Calculated properties

elemental silicon-I, fluorine–vacancy defect pair (Fᵢ–V_Si), charge -1, Cs symmetry, local vibrational mode: the only one, mainly a stretch of Si-F by PBEsol at r²SCAN's lattice (remark: the ground state's spin is unsure) => harmonic vibrational frequency (64-site supercell, single k-point) 719 cm-1
α-cristobalite SiO2(101) with 4.9 single silanols per nm², band of the bend of OH bonded to Hf and Zr (the higher in wavenumber of 2 such; one mode per cell) at the reacting site after the step Hf-O-H* + ZrCl4 → Hf-O-ZrCl3* + HCl (earlier: HfCl4 binds at O-H and loses Cl as HCl, then H2O replaces the grafted group's Cl with OH, releasing HCl (three times)), 1.6 nm² cell by rev-vdW-DF2 (remark: such values missed their lab check in r2SCAN+rVV10; the product may have lower forms) => ω_harm 759 cm-1
β-Si3N4(0001) with 6.0 NH2 and 6.0 NH per nm², band of the symmetric N-H stretch of weakly hydrogen-bonded NH2 bonded to Hf and Si (one mode per cell) at the reacting site before the step N-HfCl3* + NH3 → N-HfCl2(NH2)* + HCl (earlier: HfCl4 binds at N-H and loses Cl as HCl), 1.5 nm² cell by rev-vdW-DF2 (remark: such values missed their lab check in r2SCAN+rVV10) => ω_harm 3349 cm-1